crystal	symmetry	theory	result
KBiTe2O8	C2/c	DFT (r2SCAN)	mean net atomic charge of K from Bader analysis 0.88 e; mean net atomic charge of Bi from Bader analysis 2.12 e; mean net atomic charge of Te from Bader analysis 3.42 e; mean net atomic charge of O from Bader analysis -1.23 e
NaCd2Cl5	Cmcm	r²SCAN + SOC	r2SCAN+SOC band gap 3.39 eV
YCoSi3	Cmmm	DFT (r2SCAN)	principal EFG component V_zz at the Y site 3.27 ×10²¹ V/m²; η_Q(Y) 0.35; principal EFG component V_zz at the Co site -4.11 ×10²¹ V/m²; η_Q(Co) 0.19; magnitude of the Co quadrupole coupling constant 41.8 MHz; maximum cobalt nuclear quadrupole resonance (NQR) frequency 8.92 MHz
Cs2SrVI6	Fm-3m	hybrid DFT (HSE06)	calculated E_g 3.7 eV
KIn2Br3	I4/mmm	hybrid DFT (HSE06)	calculated minimum direct band gap 2.19 eV; calculated E_g (with SOC) 2.15 eV
Cs4Tl2O	R-3m	DFT (r2SCAN)	mean net atomic charge of Cs from Bader analysis 0.68 e; mean net atomic charge of Tl from Bader analysis -0.63 e; mean net atomic charge of O from Bader analysis -1.44 e
ordered Hf0.5Zr0.5Ni3	P6_3/mmc	DFT (r2SCAN)	product of resistivity and electron mean free path along the least favourable axis 47.1 ×10⁻¹⁶ Ω m²
Hf2TaInC2	P63/mmc	DFT (r2SCAN)	color coordinate L* 79; a* -2; colour coordinate b* 6; metric chroma C*_ab 7